Task: estimate the r²SCAN+rVV10 result for a C atom (in a molecule with no bond to the surface; bonded to 3 H and C; one of 8 alike) of intact adsorbed Hf(NEt2)4 on β-Si₃N₄ (0001) with surface densities of 6.0 nm⁻² for NH₂ and 6.0 nm⁻² for NH (adsorbed at an areal density of 0.67/nm²).
Answer: bond length C-H 1.09 Å, bond length C-C 1.53 Å and height above the adsorbate-free surface's top heavy atom 3.2 Å

Q: What does r²SCAN+rVV10 give for a C atom (in CH3; bonded to 3 H, and to C of the surface) of reacted AlMe3 (split into C2H6Al (on O) and C2H6 (with CH3 from the slab, with no bond to the surface)) on α-cristobalite SiO2(101) with 4.9 OCH3 per nm² (coverage 0.61 per nm²) (remark: other products may be lower)?
A: The bond length C-H is 1.09 Å, the bond length C-C (to the surface) is 1.52 Å and the height above the adsorbate-free surface's top heavy atom is 0.9 Å.

Q: What does r²SCAN+rVV10 give for a C atom (bonded to 3 H and C) of intact adsorbed HNEtMe on Ru(0001) slab with an ordered (2×2) overlayer of O adatoms in threefold hcp positions (¼ monolayer) (adsorbed at an areal density of 0.99/nm²)?
A: The bond length C-H is 1.09 Å, the bond length C-C is 1.52 Å and the height above the adsorbate-free surface's top heavy atom is 3.1 Å.

Task: estimate the r²SCAN+rVV10 result for a C atom (in C6H18N3Ti; bonded to 3 H and N; one of 6 alike) of the adsorbed product of the step Ti(NMe2)4 → Ti(NMe2)3* + NMe2* on half-monolayer (2×1) phase of O in triply coordinated sites on W(110) (adsorbed at an areal density of 0.88/nm²) (remark: the product may have lower forms).
Answer: bond length C-H 1.09 Å, bond length C-N 1.47 Å and height above the adsorbate-free surface's top heavy atom 2.0 Å

Task: estimate the r²SCAN+rVV10 result for a C atom (bonded to 3 H and C; one of 3 alike) of intact adsorbed GaEt3 on amorphous Al₂O₃ with 7.2 F atoms/nm² (adsorbed at an areal density of 0.90/nm²) (remark: one small patch, and a learned potential made the glass; the surface is metastable, as it has a lower form; a bond of the surface opens).
Answer: bond length C-H 1.09 Å, bond length C-C 1.53 Å and height above the adsorbate-free surface's top heavy atom 2.2 Å

Q: What does r²SCAN+rVV10 give for a C atom (bonded to H, 2 C and O) of intact adsorbed AlMe2(OiPr) on Si(100)-(2×1), with one F on each dimer atom (coverage 0.85 per nm²) (remark: at best metastable, as a reacted form is lower)?
A: The bond length C-H is 1.10 Å, the bond length C-C is 1.51 Å, the bond length C-O is 1.53 Å and the height above the adsorbate-free surface's top heavy atom is 1.5 Å.

Q: What does r²SCAN+rVV10 give for a C atom (bonded to 3 H and C; one of 2 alike) of intact adsorbed acetylacetone (enol) on amorphous HfO₂ with 6.7 F atoms/nm² (adsorbed at an areal density of 0.84/nm²) (remark: one small patch, and a learned potential made the glass; the surface is metastable, as it has a lower form)?
A: The bond length C-H is 1.09 Å, the bond length C-C is 1.48 Å and the height above the adsorbate-free surface's top heavy atom is 0.1 Å.